Simulation summary

Pb5Sn3 [R3m] by HSE06 => ΔEf 0.18 eV atom⁻¹
HfNbTi2N4 [Cmmm] by PBEsol => ΔEf -1.71 eV atom⁻¹